At the r2SCAN on HSE06 geometries level, a nearest-neighbor N_O–Mg_Si pair in low quartz (SiO2) (charge -1, spin 1, about C1 symmetry, nucleus: Si with 3 O at 1.60 Å and 1 N at 1.76 Å, 1.76 Å from the atom with the most spin) shows a net spin on the atom (in its Voronoi cell) of 0.015 electrons.
At the HSE06 hybrid DFT level, a nearest-neighbor Mn_i–B_Si pair in diamond cubic Si [Fd-3m] (charge +1, spin 5/2, about C3v symmetry, nucleus: Si with 4 Si at 2.35 to 2.36 Å, 4.64 Å from the atom with the most spin, mean of 3 alike) shows a net spin on the atom (in its Voronoi cell) of 0.008 electrons, a net s spin on the atom (in its PAW sphere) of 0.001 electrons and a net p spin on the atom (in its PAW sphere) of 0.002 electrons.
According to r2SCAN on HSE06 geometries, a nearest-neighbor P_Si–C_N pair in β-Si3N4 (charge +1, spin 1/2, on the N site with 3 Si at a mean 1.73 Å, about Cs symmetry, nucleus: Si with 4 N at 1.72 to 1.78 Å, 4.28 Å from the atom with the most spin, mean of 2 alike) has a net spin on the atom (in its Voronoi cell) of 0.001 electrons.
At the PBEsol on HSE06 geometries level, F on O's site next to N on O's site in monoclinic HfO2 [P21/c] (charge +1, spin 1/2, on the O site with 3 Hf at a mean 2.08 Å and the O site with 3 Hf at a mean 2.08 Å, about C1 symmetry, nucleus: Hf with 6 O at 2.03 to 2.24 Å and 1 N at 2.18 Å, 2.18 Å from the atom with the most spin) (remark: this charge is never the stable one) shows a net spin on the atom (in its Voronoi cell) of -0.006 electrons.
At the PBEsol on HSE06 geometries level, a F_C center in 3C-SiC [F-43m] (3C polytype, charge +2, spin 1/2, about C3v symmetry, nucleus: Si with 1 F at 1.82 Å and 3 C at 1.83 Å, 3.54 Å from the atom with the most spin) (remark: probably depends on the cell's size) shows a net spin on the atom (in its Voronoi cell) of 0.033 electrons.
According to PBEsol on HSE06 geometries, a Ge_Si center in Si2N2O [Cmc2_1] (charge -1, spin 1/2, about C1 symmetry, nucleus: Si with 1 O at 1.61 Å and 3 N at 1.73 to 1.75 Å, 2.99 Å from the atom with the most spin) (remark: this charge is never the stable one) has a net spin on the atom (in its Voronoi cell) of 0.007 electrons.
At the r2SCAN on HSE06 geometries level, a F_C center in diamond (C) (charge +2, spin 1/2, about C3v symmetry, nucleus: C with 4 C at 1.53 to 1.55 Å, 2.53 Å from the atom with the most spin, mean of 3 alike, the higher in isotropic coupling's size of 2 such) shows a net spin on the atom (in its Voronoi cell) of 0.007 electrons.
At the HSE06 hybrid DFT level, a nearest-neighbor O_i–H_i pair in zinc-blende Si0.5Ge0.5 (an ordered alloy, charge 0, spin 1/2, about Cs symmetry, nucleus: Ge with 4 Si at 2.40 Å, 3.85 Å from the atom with the most spin) (remark: this charge is never the stable one) shows a net spin on the atom (in its Voronoi cell) of 0.048 electrons, a net s spin on the atom (in its PAW sphere) of 0.006 electrons, a net p spin on the atom (in its PAW sphere) of 0.021 electrons and a net d spin on the atom (in its PAW sphere) of 0.002 electrons.
According to r2SCAN on HSE06 geometries, interstitial O in hexagonal La2O3 [P-3m1] (charge +1, spin 1/2, about Ci symmetry, nucleus: La with 7 O at 2.36 to 2.73 Å, 4.73 Å from the atom with the most spin, mean of 2 alike) (remark: this charge is never the stable one) has a net spin on the atom (in its Voronoi cell) of 0.000 electrons.
According to PBEsol on HSE06 geometries, a nearest-neighbor V_Zn–Sn_Ga pair in indium gallium zinc oxide InGaZnO4 [P2/m] (Ga and Zn ordered in rows, charge 0, spin 1/2, about C1 symmetry, nucleus: Sn with 5 O at 1.95 to 2.05 Å, part of the defect, 4.84 Å from the atom with the most spin) (remark: this charge is never the stable one) has a net spin on the atom (in its Voronoi cell) of 0.000 electrons.
At the DD-PBE0 on HSE06 geometries level, interstitial Ti in wurtzite GaN [P63mc] (charge +1, spin 3/2, about C3v symmetry, nucleus: Ti with 6 N at 2.18 to 2.38 Å and 6 Ga at 2.34 to 2.56 Å, part of the defect and with the most spin) (remark: the ground state is unsure) shows a net spin on the atom (in its Voronoi cell) of 1.907 electrons.